interstitial N at the coincidence interface of B20 CoSi(001) with two sheets of graphene, 1 solute per 0.77 nm², 4:15 surface-cell coincidence, twist 15°, graphene strain 0.8% and -3% by r2SCAN+rVV10 (remark: not checked against measurements; an idealized interface, with no sites tried inside the graphene; r2SCAN probably overstates its magnetism; may not be fully relaxed; the host has moments that may be an artifact; the interface was relaxed in a higher electronic state) → segregation energy at the most stable site, relative to an interstitial site in bulk CoSi (negative = favourable) -3.04 eV
interstitial C at the coincidence interface of B20 CoSi(001) with TiN(001), most stable interstitial site, one solute atom per 0.77 nm², matched at 4:9 surface cells, rotated by 0°, TiN strained by -2.4% and -2.4% by r2SCAN meta-GGA (remark: not checked against measurements; an idealized interface, with no sites tried inside the TiN; r2SCAN probably overstates its magnetism; the host has moments that may be an artifact; the interface was relaxed in a higher electronic state) → segregation energy, E<sub>seg</sub>, with the solute at an interstitial site in bulk CoSi as reference (negative for attraction) -3.05 eV